{"compound": "SnMgAg2Se4", "space_group": "I-42m", "method": "r2SCAN+rVV10", "mean on site force constant (Ag) [N/m]": 52, "mean on site force constant (Mg) [N/m]": 88, "mean on site force constant (Sn) [N/m]": 185, "mean on site force constant (Se) [N/m]": 116}
{"compound": "perovskite-type rubidium niobate", "space_group": "Amm2", "method": "r2SCAN", "mean on site force constant (Rb) [N/m]": 94, "mean on site force constant (Nb) [N/m]": 490, "mean on site force constant (O) [N/m]": 196}